First-principles data

SrKAs in F-43m / MS2 / energy of formation: -0.8 eV/atom
AlB2N3 in Cmc21 / B3LYP / computed smallest direct gap: 6.643 eV
Ge3S3Se2Te in P3m1 / rVV10 / bulk modulus: 38 GPa
In4AsP3 in Pm-3m, +2% uniaxial strain along [110], other dimensions held / r2SCAN+D3(BJ) / density of states within about 0.2 eV of the Fermi level: 0.572 states/eV per atom